DFT results

We ran SG4 on NaLi2Zr3Rh3Sn3 (Imm2, orthorhombic) and found that its mixing energy relative to LiZrRhSn and NaZrRhSn in the F-43m structure is 5.200 meV atom⁻¹.